Computed values

We ran r²SCAN+D3(BJ) on Ti2S4Br3Cl (P1) and found that its volume is 23.4 Å³ per atom.

When SrNiCuGa (R3m) is calculated with DFT (PBEsol), the lowest optical phonon at the zone centre (negative if imaginary) is 70.03 cm⁻¹.